Computed values

alpha-cristobalite SiO2 (101) surface carrying 4.9 × 10¹⁴ single silanols/cm², band of the Si-O stretch of OH bonded to Ru and Si (one mode per cell) at the reacting site after the step O-Ru(EtCp)* + N2H4 → O-Ru(NHNH2)* + EtCpH (earlier: Ru(EtCp)(dmpd) binds at O-H and loses dmpd as Hdmpd; dmpd = 2,4-dimethylpentadienyl), cell area 1.6 nm² by rev-vdW-DF2 (remark: not checked against measurements; the product may have lower forms) => infrared intensity (per cell, field normal to the surface) 27 km/mol
a free-standing (101) film of 8 cation layers cut from polar orthorhombic (Pca21) HfO2, polar axis c, with 3 HCl taken up on each face per 36 Å² cell by r2SCAN+rVV10 (remark: not checked against measurements; includes the effect of the field from its faces' net charge; the bare film is only metastable; it may have no barrier to the lower form; only metastable) => energy change from the bare film (per HCl taken up, negative if favorable) -1.647 eV